First-principles data

tetragonal LaW₂Si₂C [No. 123] | PET-OMAD-S (machine-learned potential) (remark: without LO-TO splitting) | highest zone-center phonon frequency 660 cm⁻¹
rhombohedral ordered In₀.₂₅Ga₀.₇₅Te₀.₅Se₀.₅ [No. 160], biaxially strained by +0.5% in the (0001) plane | HSE06+D3(BJ) (remark: without LO-TO splitting) | highest zone-center phonon frequency 299 cm⁻¹
MgCd2S2Te [P3m1], at 1.5 GPa | HISS (remark: without LO-TO splitting) | highest zone-center phonon frequency 323 cm⁻¹
Rh5Al3 [Cmmm] | PET-OMat-S (machine-learned potential) (remark: without LO-TO splitting) | highest zone-center phonon frequency 358 cm⁻¹
cubic silver astatide [No. 216] | r²SCAN (remark: without LO-TO splitting) | highest zone-center phonon frequency 88 cm⁻¹
SnGe12Si3 [P3m1] | PBEsol (remark: without LO-TO splitting) | highest zone-center phonon frequency 389 cm⁻¹
cubic Sc-Nb-Co compound ScNbCo₄ [No. 216], +2% (110) biaxial strain, out-of-plane dimension fixed | PET-OMat-S (machine-learned potential) (remark: without LO-TO splitting) | highest zone-center phonon frequency 305 cm⁻¹
trigonal ordered TaSnS₃.₅Se₀.₅ [No. 156], under uniaxial strain of +1.5% in the [11-20] direction | r²SCAN+D3(BJ) (remark: without LO-TO splitting) | highest zone-center phonon frequency 383 cm⁻¹
tetragonal Ta-Ir-Pt-Ni compound TaIrPtNi [No. 119] | BEEF-vdW (remark: without LO-TO splitting) | highest zone-center phonon frequency 202 cm⁻¹
rhombohedral GeSc₂Te₄ [No. 160] | r²SCAN+rVV10 (remark: without LO-TO splitting) | highest zone-center phonon frequency 251 cm⁻¹
α-Ti [P63/mmc], -1.2% biaxial strain in the (10-10) plane | PET-MAD-S 1.6 (machine-learned potential) (remark: without LO-TO splitting) | highest zone-center phonon frequency 201 cm⁻¹
GaInNAs [Pmn21], -3% biaxial strain in the (001) plane | PBEsol (remark: without LO-TO splitting) | highest zone-center phonon frequency 575 cm⁻¹